{"compound": "the transition state of the gas-phase reaction MoCl5 + Si(OH)(NH2)3 → Mo(OSi(NH2)3)Cl4 + HCl", "system": "doublet path; second reactant: a molecular model of a silanol on nitride; surface modeled: silicon nitride", "method": "ωB97X-D3(BJ)", "remark": "another of the model's groups binds in the highest saddle, which may lie too low", "H–O Mayer BO (bond being broken)": 0.21, "Mayer bond order of the forming Mo-O bond": 0.65}